Computed values

Within DFT-PBEsol, Cu3In2Ag (Amm2) is found to have a formation enthalpy of 0.04 eV/atom.